Calculated properties

Crystal & Space group & System & Functional & Remark & Result \\
\hline
unmodified platinum (111) & - & ordered monolayer of the phosphonic acid C7H9O3P (R-PO(OH)2 → RPO3H* + ½ H2, R = benzyl) & rev-vdW-DF2 & not checked against measurements; a small difference, which magnifies errors & reaction energy per added molecule (on going from 4.28 to 5.00 per nm², negative if favourable) 0.2 eV \\
baddeleyite (ZrO₂) & - & Mg substituting for Zr complexed with C substituting for O (Mg_Zr–C_O), charge +1, spin 1/2, on the O site with 3 Zr at a mean 2.09 Å, about C1 symmetry, nucleus: Zr with 7 O at 2.10 to 2.20 Å, 3.36 Å from the atom with the most spin & DD-PBE0 on HSE06 geometries & this charge is never the stable one; the isotropic part lacks core polarization & axial ⁹¹Zr hyperfine coupling b (A∥ = a + 2b) -1.35 MHz \\
near-interface Ge dangling bond with two Si and one Ge back-bonds at SiO₂ on strain-relaxed Si₀.₅Ge₀.₅(001) & - & 0.9 Å into the Si0.5Ge0.5 from interface 1, total charge 0, reaction: Ge• + HCl → Ge-Cl + H & HSE06 & one path at one site in one model; an end point may not be fully relaxed; not checked against measurements & reaction energy from separated reactants to separated products 1.21 eV \\
amorphous Ti₄₈Al₁₂O₄₀ (a-Ti₄₈Al₁₂O₄₀) & - & quenched from the melt & r2SCAN on PBEsol geometries & a learned potential made the glass & rough share of the projected density of states at the Fermi level (on Ti) 93 %; rough share of the projected density of states at the Fermi level (on Al) 2 %; rough share of the projected density of states at the Fermi level (on O) 6 % \\
single Ir atom adsorbed on monolayer 1T-HfSe₂ & - & - & transition-state theory on HSE06//r2SCAN+rVV10 & the same calculation in r2SCAN+rVV10 missed its lab check on barriers; the prefactor is assumed, and may be tenfold off & rate per path of hopping in the easiest direction (25 °C) 3.5e+06 s⁻¹; rate per path of hopping in the easiest direction (100 °C) 7.8e+07 s⁻¹; rate per path of hopping in the easiest direction (250 °C) 3e+09 s⁻¹; rate per path of hopping in the easiest direction (400 °C) 2.4e+10 s⁻¹ \\
α-cristobalite SiO2(101) with 4.9 single silanols per nm² & - & C atom (bonded to 3 H and C; one of 10 alike) of intact adsorbed bis(N,N'-diisopropylacetamidinato)magnesium, coverage 0.61 per nm² & PBEsol ΔSCF on r2SCAN+rVV10 geometries & its lab check passed, but had no case like this; at best metastable, as a reacted form is lower & core-level C 1s binding energy (from the vacuum level of the adsorbate-free surface, calibrated to one measured line) 290.04 eV \\
IrSi & Pnma & S migration by the interstitial mechanism, on the way S takes a site of Si and pushes that atom out, in the slowest direction, along [010] & PBEsol + harmonic transition-state theory on rescaled r2SCAN geometries and vibrations & not checked against measurements; one saddle of the network is mostly a move of host atoms, with an assumed prefactor; most of the impurity would be trapped at vacancies, so a measured diffusivity would be lower & log10 of the diffusivity in m²/s (100 °C) -28.8; log10 of the diffusivity in m²/s (400 °C) -18.7; log10 of the diffusivity in m²/s (800 °C) -14.2; activation energy of diffusion (Arrhenius slope at 400 °C) 1.67 eV; log10 of the diffusion prefactor D0 in m²/s (400 °C) -6.3 \\
amorphous Ga-Zn-O with Ga:Zn = 1:2 & - & O atom (bonded to 3 Zn; 3.54 Å from the defect) at an O vacancy holding one H (charge +1; as H on metal; the missing O was bonded to 1 Ga and 2 Zn; nearest metals Ga at 1.8 Å, Zn at 1.9 Å, Zn at 2.4 Å, Zn at 3.3 Å and Zn at 3.4 Å) & r2SCAN & not checked against measurements; a learned potential made the glass; without the cell's charged background, about 0.2 eV higher per unit of positive charge; with the core hole its sign may differ & initial-state O 1s binding-energy shift (relative to its element's mean in the defect-free film) -0.63 eV; initial-state O 1s binding-energy shift (relative to the same atom without the defect) 0.04 eV \\
Si-O bond breaking by OH⁻(aq) in SiO₂ modeled as a Si(OSiH₃)(OH)₂-OSiH₃ cluster & - & 4 additional explicit water molecules, 1 M etchant, associative mechanism & LC-ωPBE-D3(BJ)/SMD//B3LYP-D4 & this method missed its lab check; the change with temperature is unreliable & log10 of the Eyring rate per bond in s⁻¹ (80 °C, 1 mol/L of etchant) 2.3 \\
stack of ZrO₂ (monoclinic, (010) orientation) between TiN(001) electrodes with its oxygen content raised by 5.5 atoms/nm² & - & Zr atom (bonded to 8 O at 2.10 to 2.53 Å; bonded to the added O; 2.9 Å into the monoclinic ZrO2(010) from the electrode's outer plane) at interstitial O (2.5 Å into the monoclinic ZrO2(010) from the electrode's outer plane) in a stack & r2SCAN ΔSCF & atoms' shifts narrowly missed their lab check; one small model of the interface; includes a wider rearrangement of the stack; atoms move off their sites; without the defect, a final state screened by an electron from the metal, up to 1 eV under the poorly screened one; a final state screened by an electron from the metal, up to 1 eV under the poorly screened one & core-level Zr 3d binding-energy shift (relative to the same atom without the defect) -0.06 eV \\
the first intermediate in the aqueous cleavage of the Si-O bond of Si(OSiH3)2(OH)-OH (a cluster model of SiO2) by two HF & - & 3 further explicit waters, etchant at 1 mol/L, its parts already together, associative path; at this point: adduct & ωB97M-V/SMD//B3LYP-D4 & - & Si-O Wiberg bond order (bond to the leaving group) 0.68; intrinsic atomic orbital charge on the central Si 1.91 e; intrinsic atomic orbital charge on the leaving O -0.88 e; Si-F Wiberg bond order (new bond) 0.48 \\
Al diffusion along the Σ5 (001) twist grain boundary in fcc Cu & - & - & r2SCAN & this method missed its lab check; may depend on the cell's width & activation energy including any defect formation (along [-130]) 0.89 eV; activation energy in the easiest direction minus the bulk's -0.99 eV; activation energy in the easiest direction minus the bulk's, plus the segregation energy -1.08 eV \\